Simulation summary

Within r2SCAN, Zr5TaN6 in C2/m is found to have a V/N of 12 Å³ per atom.

monoclinic Y6AsTe2Se3 in C2/m, monoclinic was studied in r2SCAN+rVV10 (remark: metallic, and in good metals electrons carry most of the heat), where its Pugh ratio (K/G) equals 1.89, its longitudinal acoustic velocity equals 4.65 km/s, its shear sound velocity equals 2.59 km/s, its average sound velocity equals 2.89 km/s, its θ_Debye equals 292 K and its minimal lattice thermal conductivity (k_min) equals 0.63 W/(m·K).

Within r2SCAN+rVV10, LaCuSe2 in P3m1 is found to have an energy above the convex hull of 113 meV/atom, an energy of cohesion of 4.88 eV/atom and a ρ_calc of 5.94 g/cc. Experimentally, LaCuSe2 (monoclinic, P21/c) has a density of 6.65 g/cm³ (X-ray).

Within r2SCAN+rVV10, monoclinic Eu11Zn6As12 in C2/m, monoclinic is found to have a saturation magnetization of 1.29 T and a spin polarisation at the Fermi level of 71 %.